compound; symmetry; system; method; remark; result; experiment
CsRbSc4Hf6N12; P2/m; -; DFT-PBEsol; -; "shear modulus 109 GPa; Young's modulus 270 GPa"; -
monoclinic MnIn14GeTe8Se16; Cm, #8; -; r²SCAN+rVV10; -; "density 5.03 g/cm³; energy above competing phases 31 meV/atom; cohesive energy 3.25 eV/atom"; -
SiTe2; I41/a; (301) surface; r²SCAN+rVV10; perhaps lowered by a distortion; surface energy 0.3 J/m2; -
magnesium metasilicate ilmenite; -; -; DFT-r2SCAN; -; "density 3.81 g/cm³; energy above competing phases 111 meV/atom; cohesive energy 5.92 eV/atom"; density = 3.81 g/cm³ (ilmenite type, from unit cell)
RbCu(OH)4; Amm2; -; r²SCAN+rVV10; -; "shear modulus 11 GPa; Young's modulus 31 GPa"; -
CrVO4-type ferric vanadate; -; -; r²SCAN+U; -; "shear modulus 57 GPa; Young's modulus 143 GPa"; -
trigonal Li2BaSrP2; P-3m1, #164; -; DFT-HSE06; -; volume 24 Å³/atom; -
orthorhombic lutetium molybdate; -; -; DFT-HSE06; -; "calculated least direct gap 5.55 eV; calculated band gap with spin-orbit coupling 5.49 eV"; -
tetragonal CsGaAl2As2Te2; I-4m2, #119; -; HSE06+D3; -; formation energy -0.7 eV/atom; -
rhombohedral RbBa6SrBi3Te3; R3, #146; -; DFT-HSE06; -; calculated band gap 1.7 eV; -
tetragonal cesium uranate; I4/mmm, #139; (0 0 1) slab; DFT-r2SCAN; -; ionization energy 3.3 eV; -
orthorhombic KGaTe2; Fdd2, #43; -; r²SCAN+rVV10; -; net magnetic moment 0.0 μB/atom; -